DFT results

According to r2SCAN, RbNpO3 in No. 221 has a volume of 16.0 Å³ per atom. According to r2SCAN, Sc3Zn2In3 in P-62m has a CIELAB lightness of 78, a CIELAB a* of -2, a CIE 1976 b* coordinate of 9 and a colour coordinate C* (CIELAB) of 9. According to r2SCAN, SrZn2In5 in No. 71 has a nearest-neighbour bond length d(Zn–In) of 2.67 angstrom and a nearest-neighbour bond length d(Sr–Zn) of 3.57 angstrom. According to r2SCAN+rVV10, SrAg2BiSb in No. 129 has a mean Bader basin volume V_Bader of Sr of 21.4 Å³, a mean Bader basin volume V_Bader of Ag of 23.7 Å³, a mean Bader basin volume V_Bader of Bi of 32.4 Å³ and a mean Bader basin volume V_Bader of Sb of 32.5 Å³.